Compound & System & Method & La–Cl distance (center to ligand) [Å] & r(La-O) [Å] & Bond angle ∠(Cl–La–Cl) [degrees] & Chlorine–lanthanum–oxygen angle [degrees] \\
\hline
gaseous LaCl2(OSiMe3)⁻ & doublet, anion of: dichloro(trimethylsiloxo)lanthanum & ωB97X-D3(BJ) & 2.683 & 2.216 & 115 & 111 \\